Sr-Ag-In compound Sr2Ag2In in P4/mbm, No. 127
functional: PET-MAD-S 1.6 (machine-learned potential)
elastic stiffness constant C44: 22.92 GPa
Poisson's ratio (Hill): 0.320

Mn-Fe-Pd-Ni compound MnFe5PdNi3 in P4mm, No. 99
functional: PET-OMat-S (machine-learned potential)
elastic stiffness constant C44: 120.4 GPa
Poisson's ratio (Hill): 0.162

Ba-Sr-Mg compound Ba2SrMg in P4/mmm, No. 123
functional: SevenNet-0 (machine-learned potential)
elastic stiffness constant C44: 6.57 GPa
Poisson's ratio (Hill): 0.308
longitudinal acoustic velocity (polycrystalline average): 2.633 km s⁻¹
shear sound speed (polycrystalline): 1.386 km s⁻¹
Debye temperature derived from elastic moduli: 124.7 K

InBSb2 in P3m1, No. 156
functional: MACE-MPA-0 (machine-learned potential)
elastic stiffness constant C44: 20.74 GPa
Poisson's ratio (Hill): 0.328
empirical-model Hv: 2.716 GPa
longitudinal acoustic velocity (polycrystalline average): 3.475 km s⁻¹
shear sound speed (polycrystalline): 1.756 km s⁻¹
Debye temperature derived from elastic moduli: 197.2 K

mercury zinc sulfide HgZn2S3 in R3m, No. 160
functional: SevenNet-0 (machine-learned potential)
elastic stiffness constant C44: 19.02 GPa
Poisson's ratio (Hill): 0.337
longitudinal acoustic velocity (polycrystalline average): 4.079 km s⁻¹
shear sound speed (polycrystalline): 2.024 km s⁻¹
Debye temperature derived from elastic moduli: 240.1 K

Sc2SbS in R3m, No. 160
functional: PET-OMAD-S (machine-learned potential)
elastic stiffness constant C44: 66.51 GPa
Poisson's ratio (Hill): 0.289
longitudinal acoustic velocity (polycrystalline average): 5.262 km s⁻¹
shear sound speed (polycrystalline): 2.865 km s⁻¹
Debye temperature derived from elastic moduli: 348.4 K

Ga6SbAs5 in P31m, No. 157
functional: DFT-PBEsol
elastic stiffness constant C44: 30.96 GPa
Poisson's ratio (Hill): 0.258
empirical-model Hv: 5.830 GPa
longitudinal acoustic velocity (polycrystalline average): 4.725 km s⁻¹
shear sound speed (polycrystalline): 2.698 km s⁻¹
Debye temperature derived from elastic moduli: 310.0 K

W-Co-Pt compound W2CoPt in I4/mmm, No. 139
functional: MACE-MPA-0 (machine-learned potential)
elastic stiffness constant C44: 173.0 GPa
Poisson's ratio (Hill): 0.313